At the DFT-r2SCAN level, S trapped at a vacancy of Ta in TaC (Fm-3m) (S next to 5 Ta and 6 C, host C displaced off the lattice sites) shows a shortest S-Ta distance of 2.43 Å, a shortest S-C distance of 2.79 Å, a distance of S from the nearest ideal C site (a vacated one) of 0.13 Å and a distance of S from the nearest vacated Ta site of 2.1 Å.